Calculated properties

DFT-r2SCAN run on Σ9 (111)/(-1-15)[1-10] asymmetric tilt grain boundary in rock-salt TiN (remark: a lower structure may exist) finished: closest N-N approach = 2.45 Å, nearest-neighbor N-Ti distance (shortest) = 1.90 Å, closest Ti-Ti approach = 2.73 Å
r2SCAN + T-matrix and Boltzmann transport run on zinc-blende BP in F-43m, Sn_B defect, +1 charge state, excluding phonon scattering by free carriers (remark: this method missed its lab check on dopants that give free carriers) finished: critical defect density n_c for a 10% loss of lattice thermal conductivity (LTC) at 300 K = 9.7e+17 cm^-3, critical defect density n_c for a 50% loss of lattice thermal conductivity (LTC) at 300 K = 2.7e+19 cm^-3